{"compound": "CH3C(CH2)CH3(a) → CH3C(CH)CH3(a) + H(a) on the Ni(111) facet", "method": "harmonic transition-state theory on optB88-vdW//rev-vdW-DF2", "remark": "the same calculation in rev-vdW-DF2 missed its lab check on barriers", "200 °C forward rate constant, log10(k/s⁻¹)": 7.6, "300 °C forward rate constant, log10(k/s⁻¹)": 8.6, "400 °C forward rate constant, log10(k/s⁻¹)": 9.3, "log10 of the reverse reaction rate per site in s⁻¹ at unit coverages and 300 °C": 8.0, "base-10 logarithm of the reactive sticking coefficient at 300 °C": -0.2}
{"compound": "reaction Rh(C2H4)2(acac)* → Rh(C2H4)(acac)* + C2H4* on Rh(111) precovered with 5.7 NH per nm²", "system": "1.57 nm² cell, acac: acetylacetonate", "method": "harmonic transition-state theory on RPBE//rev-vdW-DF2", "remark": "the barrier may be far too high, as the path may not begin at the reactant's lowest pose; DFT didn't follow the whole path; may be too fast, as any rise to the separated fragments isn't counted; the reactant is unbound in this method, so this means little", "200 °C forward rate constant, log10(k/s⁻¹)": -16.3, "300 °C forward rate constant, log10(k/s⁻¹)": -11.3, "400 °C forward rate constant, log10(k/s⁻¹)": -7.7}
{"compound": "cleavage of CH2CCHNH* into CH2CCHN* and H* on the Al/Cu-terminated (101) surface of θ-phase CuAl2", "method": "harmonic transition-state theory on RPBE//rev-vdW-DF2", "200 °C forward rate constant, log10(k/s⁻¹)": -6.1, "300 °C forward rate constant, log10(k/s⁻¹)": -2.7, "400 °C forward rate constant, log10(k/s⁻¹)": -0.3}
{"compound": "reaction Ni(EtCp)2* → Ni(cyclo[C(CHCH3)CHCHCHCH])(EtCp)* + H* on Ni/Si-terminated NiSi(111) precovered with 3.9 CH3 per nm²", "system": "1.54 nm² cell", "method": "harmonic transition-state theory on r²SCAN+rVV10//rev-vdW-DF2", "remark": "the same calculation in rev-vdW-DF2 missed its lab check on clean surfaces' barriers; may be too fast, as any rise to the separated fragments isn't counted", "200 °C forward rate constant, log10(k/s⁻¹)": 4.2, "300 °C forward rate constant, log10(k/s⁻¹)": 5.8, "400 °C forward rate constant, log10(k/s⁻¹)": 7.0}
{"compound": "the reaction Ir(C2H4)2(acac)* → Ir(C2H4)(acac)* + C2H4* on Ir(211) precovered with 7.7 NH per nm²", "system": "1.82 nm² cell, acac: acetylacetonate", "method": "harmonic transition-state theory on rev-vdW-DF2", "remark": "this method missed its lab check on clean surfaces' barriers; the barrier may be far too high, as the path may not begin at the reactant's lowest pose; may be too fast, as any rise to the separated fragments isn't counted", "200 °C forward rate constant, log10(k/s⁻¹)": 6.5, "300 °C forward rate constant, log10(k/s⁻¹)": 7.8, "400 °C forward rate constant, log10(k/s⁻¹)": 8.7}
{"compound": "Hf(NH2)F2* dissociation into HfF2* and NH2* on the Hf/N-terminated HfN(100) surface", "method": "harmonic transition-state theory on r²SCAN+rVV10//rev-vdW-DF2", "remark": "the same calculation in rev-vdW-DF2 missed its lab check on barriers", "200 °C forward rate constant, log10(k/s⁻¹)": 0.3, "300 °C forward rate constant, log10(k/s⁻¹)": 2.4, "400 °C forward rate constant, log10(k/s⁻¹)": 3.9, "log10 of the reverse reaction rate per site in s⁻¹ at unit coverages and 300 °C": 8.5}
{"compound": "the reaction NiCl* → Ni* + Cl* on Al-terminated NiAl(100)", "method": "harmonic transition-state theory on r²SCAN+rVV10//rev-vdW-DF2", "remark": "the same calculation in rev-vdW-DF2 missed its lab check on barriers", "200 °C forward rate constant, log10(k/s⁻¹)": 8.2, "300 °C forward rate constant, log10(k/s⁻¹)": 9.0, "400 °C forward rate constant, log10(k/s⁻¹)": 9.5, "log10 of the reverse reaction rate per site in s⁻¹ at unit coverages and 300 °C": 9.6}
{"compound": "reaction Ru(hfac)2(CO)2* + O* → Ru(CF3C(O)CC(CF3)O)(hfac)(CO)2* + OH* on Ru(0001) precovered with 5.0 O per nm²", "system": "1.59 nm² cell, hfac: hexafluoroacetylacetonate", "method": "harmonic transition-state theory on RPBE//rev-vdW-DF2", "remark": "may be too fast, as any rise to the separated fragments isn't counted", "base-10 logarithm of the per-site forward rate constant in s⁻¹ at 200 °C and unit coverages": -6.3, "base-10 logarithm of the per-site forward rate constant in s⁻¹ at 300 °C and unit coverages": -2.8, "base-10 logarithm of the per-site forward rate constant in s⁻¹ at 400 °C and unit coverages": -0.4}
{"compound": "elementary step TiF4* + H* → TiF3* + HF* on Si/Ti-terminated Ti5Si3(0001)", "method": "harmonic transition-state theory on r²SCAN+rVV10//rev-vdW-DF2", "remark": "the same calculation in rev-vdW-DF2 missed its lab check on barriers; run without spin, with rev-vdW-DF2's change with spin added; the program warned about an electronic state", "base-10 logarithm of the per-site forward rate constant in s⁻¹ at 200 °C and unit coverages": -18.2, "base-10 logarithm of the per-site forward rate constant in s⁻¹ at 300 °C and unit coverages": -12.7, "base-10 logarithm of the per-site forward rate constant in s⁻¹ at 400 °C and unit coverages": -8.9, "log10 of the reverse reaction rate per site in s⁻¹ at unit coverages and 300 °C": 6.7}
{"compound": "CFO(a) → CF(a) + O(a) on the Pt(111) facet", "method": "harmonic transition-state theory on optB88-vdW//rev-vdW-DF2", "remark": "the same calculation in rev-vdW-DF2 missed its lab check on barriers", "200 °C forward rate constant, log10(k/s⁻¹)": -13.1, "300 °C forward rate constant, log10(k/s⁻¹)": -8.8, "400 °C forward rate constant, log10(k/s⁻¹)": -5.7, "log10 of the reverse reaction rate per site in s⁻¹ at unit coverages and 300 °C": -2.5}
{"compound": "reaction Ti(CH3)2Cp2* + H* → Ti(CH3)Cp2* + CH4* on Si-terminated C49-TiSi2(021) (axes a < c < b)", "method": "harmonic transition-state theory on r²SCAN+rVV10//rev-vdW-DF2", "remark": "the same calculation in rev-vdW-DF2 missed its lab check on barriers; the saddle is only one stage's, and another may be higher; the barrier may be far too high, as the path may not begin at the reactant's lowest pose; DFT didn't follow the whole path", "base-10 logarithm of the per-site forward rate constant in s⁻¹ at 200 °C and unit coverages": -2.3, "base-10 logarithm of the per-site forward rate constant in s⁻¹ at 300 °C and unit coverages": 0.6, "base-10 logarithm of the per-site forward rate constant in s⁻¹ at 400 °C and unit coverages": 2.6, "log10 of the reverse reaction rate per site in s⁻¹ at unit coverages and 300 °C": -3.2}
{"compound": "surface reaction MoOF4_ads → MoOF3_ads + F_ads on Mo(110) with 23.2 × 10¹⁴ cm⁻² of preadsorbed B", "system": "1.12 nm² cell", "method": "harmonic transition-state theory on rev-vdW-DF2", "remark": "this method missed its lab check on clean surfaces' barriers; DFT didn't follow the whole path; may be too fast, as any rise to the separated fragments isn't counted", "200 °C forward rate constant, log10(k/s⁻¹)": 10.7, "300 °C forward rate constant, log10(k/s⁻¹)": 11.0, "400 °C forward rate constant, log10(k/s⁻¹)": 11.2, "base-10 logarithm of the reactive sticking coefficient at 300 °C": -0.7}
{"compound": "reaction Al(N(CH3)2)(CH3)* → Al(N(CH3)2)* + CH3* on Al-terminated D023-ZrAl3(110)", "method": "harmonic transition-state theory on optB88-vdW//rev-vdW-DF2", "remark": "the same calculation in rev-vdW-DF2 missed its lab check on barriers", "200 °C forward rate constant, log10(k/s⁻¹)": 3.9, "300 °C forward rate constant, log10(k/s⁻¹)": 5.4, "400 °C forward rate constant, log10(k/s⁻¹)": 6.4, "log10 of the reverse reaction rate per site in s⁻¹ at unit coverages and 300 °C": 11.2}
{"compound": "reaction SiH2I2* → SiH2I* + I* on Si-terminated CoSi2(111) precovered with 2.7 Me-amd per nm²", "system": "1.49 nm² cell, Me-amd: N,N'-dimethylacetamidinate", "method": "harmonic transition-state theory on rev-vdW-DF2", "remark": "this method missed its lab check on clean surfaces' barriers; the layer has a lower arrangement that the search missed; the barrier may be too low, as DFT didn't follow the whole path", "200 °C forward rate constant, log10(k/s⁻¹)": 9.7, "300 °C forward rate constant, log10(k/s⁻¹)": 10.2, "400 °C forward rate constant, log10(k/s⁻¹)": 10.5, "log10(reaction probability per collision from the gas) at 300 °C, site blocking by the layer ignored": -0.5}
{"compound": "elementary step SiH2I2* → SiH2I* + I* on CoSi(100) (Co/Si termination, CH2CHCH2 precoverage 3.4 nm⁻²)", "system": "1.17 nm² cell", "method": "harmonic transition-state theory on RPBE//rev-vdW-DF2", "remark": "the layer rearranges into a higher form than its reference, and a lower one may exist; it may split as it lands; the barrier may be too high, as the path starts above the reactants' lowest state; the reactant is unbound in this method, so this means little", "200 °C forward rate constant, log10(k/s⁻¹)": 5.2, "300 °C forward rate constant, log10(k/s⁻¹)": 6.5, "400 °C forward rate constant, log10(k/s⁻¹)": 7.4}
{"compound": "reaction Si3H8* → SiH3SiH2SiH2* + H* on Si-terminated tetragonal WSi2(112) precovered with 4.8 CH3 per nm²", "system": "1.24 nm² cell", "method": "harmonic transition-state theory on optB88-vdW//rev-vdW-DF2", "remark": "the same calculation in rev-vdW-DF2 missed its lab check on clean surfaces' barriers", "200 °C forward rate constant, log10(k/s⁻¹)": 2.2, "300 °C forward rate constant, log10(k/s⁻¹)": 3.8, "400 °C forward rate constant, log10(k/s⁻¹)": 5.0, "log10 of the reverse reaction rate per site in s⁻¹ at unit coverages and 300 °C": 6.6, "log10(reaction probability per collision from the gas) at 300 °C, site blocking by the layer ignored": -9.0}
{"compound": "reaction AlH(CH3)2* → Al(CH3)2* + H* on Al-terminated Al3Ta(110) precovered with 8.6 CH3 per nm²", "system": "1.4 nm² cell", "method": "harmonic transition-state theory on rev-vdW-DF2", "remark": "this method missed its lab check on clean surfaces' barriers; an adsorbed state may be short-lived; the layer has a lower arrangement that the search missed; the layer rearranges into a higher form than its reference, and a lower one may exist", "200 °C forward rate constant, log10(k/s⁻¹)": -5.0, "300 °C forward rate constant, log10(k/s⁻¹)": -2.3, "400 °C forward rate constant, log10(k/s⁻¹)": -0.4}
{"compound": "the reaction NiN* → Ni* + N* on Al-terminated Ni2Al3(10-11)", "method": "harmonic transition-state theory on rev-vdW-DF2", "remark": "this method missed its lab check on barriers; the saddle has no imaginary mode on a rigid slab; the saddle is mainly another motion than the bond's breaking", "200 °C forward rate constant, log10(k/s⁻¹)": 12.4, "300 °C forward rate constant, log10(k/s⁻¹)": 12.4, "400 °C forward rate constant, log10(k/s⁻¹)": 12.4, "log10 of the reverse reaction rate per site in s⁻¹ at unit coverages and 300 °C": -2.3}
{"compound": "the reaction SiCl3* → SiCl2* + Cl* on Si-terminated HfSi(210) (axes b < c < a)", "method": "harmonic transition-state theory on r²SCAN+rVV10//rev-vdW-DF2", "remark": "the same calculation in rev-vdW-DF2 missed its lab check on barriers", "200 °C forward rate constant, log10(k/s⁻¹)": 11.6, "300 °C forward rate constant, log10(k/s⁻¹)": 11.8, "400 °C forward rate constant, log10(k/s⁻¹)": 12.0, "log10 of the reverse reaction rate per site in s⁻¹ at unit coverages and 300 °C": 8.7}
{"compound": "reaction Ti(CH3)2Cp2* + H* → Ti(CH3)Cp2* + CH4* on N/Ti-terminated TiN(100)", "method": "harmonic transition-state theory on RPBE//rev-vdW-DF2", "base-10 logarithm of the per-site forward rate constant in s⁻¹ at 200 °C and unit coverages": 2.8, "base-10 logarithm of the per-site forward rate constant in s⁻¹ at 300 °C and unit coverages": 4.5, "base-10 logarithm of the per-site forward rate constant in s⁻¹ at 400 °C and unit coverages": 5.7, "log10 of the reverse reaction rate per site in s⁻¹ at unit coverages and 300 °C": -0.3}
{"compound": "the reaction MoHCp2* → MoH(Cp)* + (Cp)* on Mo/Si-terminated tetragonal MoSi2(110)", "method": "harmonic transition-state theory on optB88-vdW//rev-vdW-DF2", "remark": "the same calculation in rev-vdW-DF2 missed its lab check on barriers", "200 °C forward rate constant, log10(k/s⁻¹)": 8.1, "300 °C forward rate constant, log10(k/s⁻¹)": 8.9, "400 °C forward rate constant, log10(k/s⁻¹)": 9.6, "log10 of the reverse reaction rate per site in s⁻¹ at unit coverages and 300 °C": 4.7}
{"compound": "surface reaction SiH4* → SiH3* + H* on the (110) face of CsCl-type RuSi with mixed Ru–Si termination and 6.2 preadsorbed CO per nm²", "system": "0.97 nm² cell", "method": "harmonic transition-state theory on optB88-vdW//rev-vdW-DF2", "remark": "the same calculation in rev-vdW-DF2 missed its lab check on clean surfaces' barriers; it may split as it lands", "200 °C forward rate constant, log10(k/s⁻¹)": 6.6, "300 °C forward rate constant, log10(k/s⁻¹)": 7.8, "400 °C forward rate constant, log10(k/s⁻¹)": 8.6}